Task: estimate the r2SCAN meta-GGA result for a 2D form of Ge2PBr (+2% in-plane biaxial strain).
Answer: EA 4.42 eV

Q: What does HSE06 hybrid DFT give for a 2D form of tin(IV) selenide (+1.5% in-plane biaxial strain)?
A: The EA is 5.11 eV.

Q: What does HSE06 hybrid DFT give for a 2D form of SnSSe (remark: doubtful)?
A: The EA is 5.14 eV.

Task: estimate the RPBE result for a sheet of WMoS4 (+1.5% biaxial strain in its plane).
Answer: EA 4.17 eV

Task: estimate the RPBE result for a sheet of MoO2.
Answer: EA 5.68 eV

Q: What does DFT-LDA give for a 2D form of SnMgO2 (-2% in-plane biaxial strain) (remark: doubtful: it relaxed to a cell whose proportions differ from the given one's by over 8%)?
A: The EA is 3.33 eV.

Q: What does LAK give for a 2D form of ordered Hf0.8Zr0.2S2 (uniaxial strain εyy = +3%, y in-plane and ⊥ shortest lattice vector)?
A: The EA is 5.06 eV.

Task: estimate the DFT-LDA result for a 2D form of cadmium(II) fluoride (+3% in-plane biaxial strain).
Answer: EA 4.99 eV

Q: What does HSE06 hybrid DFT give for a 2D form of HfSSe (remark: doubtful)?
A: The EA is 4.74 eV.

Q: What does DFT (PBE) give for a 2D form of SnZnTe2 (-1.5% in-plane biaxial strain) (remark: doubtful)?
A: The EA is 4.60 eV.

Task: estimate the WC result for a 2D form of WSeTe (-2.4% in-plane biaxial strain).
Answer: EA 3.33 eV

Task: estimate the RPBE result for a 2D form of lead(II) chloride (-0.5% uniaxial strain along the shortest lattice vector).
Answer: EA 4.17 eV

Q: What does WC give for a 2D form of ordered SnS0.5Se0.5?
A: The EA is 3.42 eV.

Task: estimate the PBE0@PBE result for a 2D form of Sb3GaSe4Te2 (+6% in-plane biaxial strain) (remark: doubtful).
Answer: EA 4.22 eV

Task: estimate the DFT-LDA result for a 2D form of Ga6Se5S.
Answer: EA 4.00 eV

Q: What does HSE06@PBE give for a sheet of Bi3SbTe6?
A: The EA is 4.11 eV.

Task: estimate the PBE0@PBE result for a sheet of HgCl2 (on the lattice of CdCl2).
Answer: EA 4.15 eV

Q: What does HSE03 give for a 2D form of CaH4MgO4 (at the lattice parameters of CaH4CdO4)?
A: The EA is 1.23 eV.

Q: What does DFT (PBE) give for a sheet of CoBr2 (+1.5% biaxial strain in its plane)?
A: The EA is 5.27 eV.

Task: estimate the DFT (PBE) result for a sheet of O3I.
Answer: EA 6.16 eV

Q: What does DFT (PBEsol) give for a 2D form of ordered W0.5Mo0.5Te2 (+0.8% in-plane biaxial strain)?
A: The EA is 3.76 eV.

Task: estimate the r2SCAN meta-GGA result for a 2D form of HfSn3Se6S2.
Answer: EA 5.78 eV

Q: What does DFT (PBEsol) give for a sheet of ZrSn2S6 (on the lattice of TiSn2S6)?
A: The EA is 5.57 eV.

Q: What does DFT-LDA give for a sheet of Mo2SSe3 (-0.8% biaxial strain in its plane) (remark: doubtful)?
A: The EA is 4.29 eV.

Task: estimate the AM05 result for a 2D form of WMo2Re2S10 (+2.4% in-plane biaxial strain).
Answer: EA 4.36 eV

Task: estimate the HSE06@PBE result for a 2D form of Ga3TeS2 (uniaxial strain εyy = +3%, y in-plane and ⊥ shortest lattice vector).
Answer: EA 3.88 eV

Task: estimate the HSE06 hybrid DFT result for a 2D form of Ge2SbAlS5 (-1.6% in-plane biaxial strain) (remark: doubtful).
Answer: EA 4.08 eV

Task: estimate the PBE+D3 result for a sheet of Sb2STe2 (remark: doubtful).
Answer: EA 5.37 eV

Task: estimate the HSE06+D3(BJ) result for a 2D form of GeSSe (-1% in-plane biaxial strain) (remark: doubtful).
Answer: EA 5.60 eV

Q: What does PBE0@PBE give for a 2D form of WSSe (remark: doubtful)?
A: The EA is 2.62 eV.

Task: estimate the DFT (PBEsol) result for a 2D form of ordered BiSbTe1.5Se1.5 (-0.8% in-plane biaxial strain).
Answer: EA 4.87 eV

Task: estimate the HSE06@PBE result for a 2D form of aluminum monoselenide (-0.75% uniaxial strain along the shortest lattice vector).
Answer: EA 3.19 eV